At the SevenNet-0 (machine-learned potential) level, Al2Ni [Fm-3m, No. 225] (constrained to the AuAl2 lattice) shows a longitudinal speed of sound in a polycrystal of 4.768 km/s, a transverse speed of sound in a polycrystal of 2.748 km/s and an elastic Debye temperature of 342.9 K. According to MACE-MPA-0 (machine-learned potential), Fe2GaO4 [Imma] (-1.2% biaxial strain in the (001) plane) has an energy relative to the unstrained cell of 1.351 meV/atom and a mean in-plane stress, positive in tension of -1.620 GPa.